DFT results

1. OsHg2F8 (space group P-1): hybrid DFT (HSE06) theoretical least direct gap 1.50 eV
2. Zn11NiMg (space group C2/m): DFT (r2SCAN) width of hyperbolic range 0.00 eV, mean interband ε2 from 800 to 2500 nm 66
3. Mg3La2Ca2 (space group Cmmm): DFT (r2SCAN) states at the Fermi level 0.66 per eV per atom
4. Ga2Rh3W (space group P4/mmm): DFT (r2SCAN) colour CIELAB (L*) 80, colour CIELAB (a*) 3, colour CIELAB (b*) 4, colour CIELAB (C*) 5
5. C20H24Br2N8O6S2 (space group P-1): r2SCAN+rVV10 shifted to the HSE06 gap refractive index at long wavelengths 1.77, electronic permittivity 3.13, refractive index at 589 nm 1.83, birefringence at long wavelengths 0.402, birefringence at 589 nm 0.512, Abbe number 14
6. gruzdevite (Hg3Cu6Sb4S12): hybrid DFT (HSE06) theoretical band gap 1.1 eV
7. AuCdCsTe2 (space group Cmme): r2SCAN+rVV10 volume 36 Å³ per atom
8. RuNi2Se4 (space group P-1): DFT (r2SCAN) elastic constant (C45) -2.4 GPa, elastic constant (C46) -9.4 GPa, elastic constant (C56) -2.1 GPa
9. W2CuLaO8 (space group P-1): DFT (r2SCAN) nearest neighbours (W–O) 1.77 Å, nearest neighbours (Cu–O) 1.83 Å, nearest neighbours (La–O) 2.42 Å
10. SnCa2S4 (space group Pbam): DFT (r2SCAN) field gradient Vzz (Ca) 1.95 ×10²¹ V/m², field gradient's asymmetry (Ca) 0.90, quadrupole coupling size (Ca) 1.92 MHz, highest NQR line (Ca) 0.376 MHz, field gradient Vzz (Sn) -11.7 ×10²¹ V/m², field gradient's asymmetry (Sn) 0.26
11. C16H12CuN4O4 (space group C2/c): r2SCAN+rVV10 shifted to the HSE06 gap refractive index at long wavelengths 1.74, electronic permittivity 3.03, refractive index at 589 nm 1.78, birefringence at long wavelengths 0.192, birefringence at 589 nm 0.205, Abbe number 28
12. K2BaZn2S4 (space group C2/m): r2SCAN+rVV10 theoretical band gap 2.4 eV
13. Fe3B7O13I (Fe-I boracite) (space group R3c): r2SCAN+U mean Bader charge (Fe) 1.46 e, mean Bader charge (B) 2.44 e, mean Bader charge (O) -1.60 e, mean Bader charge (I) -0.57 e
14. CuPtMo3N (space group P2_13): DFT (r2SCAN) states at the Fermi level per eV per atom of its element (Mo 4d) 0.45, states at the Fermi level per eV per atom of its element (Pt 5d) 0.24, states at the Fermi level per eV per atom of its element (Cu 3d) 0.12, states at the Fermi level per eV per atom of its element (N 2p) 0.058
15. Au3Zr5 (space group P4/mmm): DFT (r2SCAN) shear modulus 39.0 GPa, Young's modulus 106 GPa, Poisson ratio 0.36, density 10.4 g/cm³, hydrostatic bulk modulus 129 GPa, universal anisotropy index 1.5
16. AgErS2 (space group I4_1md): DFT (r2SCAN) hole mass (in the ab plane) 0.43 m_e, hole mass (along c) 3.7 m_e